Simulation summary

Within ωB97M-V//ωB97X-D3(BJ), the protolytic cleavage of a ligand from NbCl5 by CH3CH(CH3)OH yielding Nb(CH3CH(CH3)O)Cl4 and HCl in the gas phase (remark: this method missed its lab check on activation energies) is found to have an activation enthalpy at 298 K (from separated reactants, singlet path) of -14.8 kJ/mol. Within ωB97M-V//PBE0-D3(BJ), the gas-phase reaction cyclo[CHCHCHCHCHCHCHCH] → cyclo[CCHCHCCHCHCHCH] + H2 (remark: not checked against measurements) is found to have a reaction enthalpy at 298 K of 288.6 kJ/mol. Within harmonic transition-state theory on optB88-vdW//rev-vdW-DF2, the reaction SiH2OC(CH3)(CHC(CH3)(O))* → SiHOC(CH3)(CHC(CH3)(O))* + H* on Mo(111) (remark: the same calculation in rev-vdW-DF2 missed its lab check on barriers) is found to have a log10 of the forward rate constant in s⁻¹ (200 °C) of 11.0, a log10 of the forward rate constant in s⁻¹ (300 °C) of 11.4, a log10 of the forward rate constant in s⁻¹ (400 °C) of 11.7 and a log10 of the backward rate constant in s⁻¹ (300 °C, per site at unit coverages) of 8.7. Co_2/ML-WS2 (ML = monolayer) (lowest form found, unreacted with the surface) was studied in rev-vdW-DF2 (remark: the same calculation in r2SCAN+rVV10 missed its lab check; rests on an intact structure that is metastable against reacting with the surface), where its binding energy per atom against isolated adatoms (positive if bound) equals 0.27 eV, its energy to detach one atom as an isolated adatom equals 0.55 eV, its energy per atom relative to the bulk metal equals 2.39 eV and its binding energy per atom against free atoms (positive if bound) equals 2.78 eV.